Simulation summary

At the DFT-PBEsol level, tetragonal O3PbTi (+3% uniaxial strain along [110]) (remark: doubtful) shows a frequency of the lowest Γ-point optical mode (negative values denote imaginary frequencies) of 48.60 cm-1.
According to DFT-r2SCAN, AgCuIn4 (I422, tetragonal) (+3% uniaxial strain along [001]) has a frequency of the lowest Γ-point optical mode (negative values denote imaginary frequencies) of 58.51 cm-1.
At the MACE-MPA-0 (machine-learned potential) level, GaIn2AsSb2 (P3m1) shows a frequency of the lowest Γ-point optical mode (negative values denote imaginary frequencies) of 37.61 cm-1.
At the DFT-PBEsol level, ε-FeSi (P213) (-1.6% uniaxial strain along [111]) shows a frequency of the lowest Γ-point optical mode (negative values denote imaginary frequencies) of 214.0 cm-1.
According to DFT-PBEsol, Al2NP (P-4m2) has a frequency of the lowest Γ-point optical mode (negative values denote imaginary frequencies) of 203.6 cm-1.
According to GFN1-xTB (tight binding), CHfN5V5 (P3m1, trigonal) has a frequency of the lowest Γ-point optical mode (negative values denote imaginary frequencies) of 62.12 cm-1.
At the DFT-PBEsol level, AsGaInN (P3m1, trigonal) shows a frequency of the lowest Γ-point optical mode (negative values denote imaginary frequencies) of 67.47 cm-1.
According to DFT (LDA), HfO2 (P4_2/nmc, tetragonal) has a frequency of the lowest Γ-point optical mode (negative values denote imaginary frequencies) of 109.3 cm-1 and a mean high-frequency relative permittivity of 5.170. As measured, HfO2 (phase not stated) has an electronic permittivity of 4 (refractive index squared).
According to DFT-PBEsol, HO4RbS (P2_1/c, monoclinic) has a frequency of the lowest Γ-point optical mode (negative values denote imaginary frequencies) of 31.08 cm-1.
According to MACE-MPA-0 (machine-learned potential), Fe7IrMnNi5 (P4mm, tetragonal) has a frequency of the lowest Γ-point optical mode (negative values denote imaginary frequencies) of 42.92 cm-1.
According to PBE+D3(BJ), SbScSe2Te (R3m, rhombohedral) has a frequency of the lowest Γ-point optical mode (negative values denote imaginary frequencies) of 61.36 cm-1 and a mean high-frequency relative permittivity of 16.87.
According to MACE-MPA-0 (machine-learned potential), CuFe5Pt2 (Cmmm) has a frequency of the lowest Γ-point optical mode (negative values denote imaginary frequencies) of 76.61 cm-1.
According to DFT-PBEsol, CGeSi2 (I-42d, tetragonal) (+1% biaxial strain in the (001) plane) has a frequency of the lowest Γ-point optical mode (negative values denote imaginary frequencies) of 146.4 cm-1.
At the SevenNet-0 (machine-learned potential) level, Mg6ZnSn (P4/mmm) shows a frequency of the lowest Γ-point optical mode (negative values denote imaginary frequencies) of 55.60 cm-1.
According to PET-OMAD-S (machine-learned potential), P4Si3 (I-43d, cubic) has a frequency of the lowest Γ-point optical mode (negative values denote imaginary frequencies) of 101.7 cm-1.
According to PET-OMAD-S (machine-learned potential), ordered Sn0.5Ge0.5S (P4/mmm, tetragonal) has a frequency of the lowest Γ-point optical mode (negative values denote imaginary frequencies) of -139.6 cm-1.